When CsCaNpCl6 (#163) is calculated with r2SCAN+U, the depth of the opposite-spin VBM below the overall VBM is 2.32 eV and the conduction band edge splitting ΔEc between spin channels is 0.84 eV.